HSE gives W2IrRh3Al2 [#38] a calculated band gap of 0.0 eV.